DFT results

Calculations on KIO3 (R3c) with HSE yield a formation energy of -0.9 eV/atom. Measurements on KIO3 (P1) find a formation enthalpy of -501.4 kJ/mol (298 K).
Calculations on K2Zn6O7 (P4_2/mnm, no. 136) with r²SCAN yield a net magnetic moment of 0.0 μB/atom.
With GGA-PBE, we obtain for Sr3Sc4O9 (R3) a density of 4.36 g/cm³, an energy above competing phases of 16 meV/atom and a cohesive energy of 6.33 eV/atom.
Calculations on VReTcP (I-4) with GGA-PBE yield a volume of 13 Å³/atom.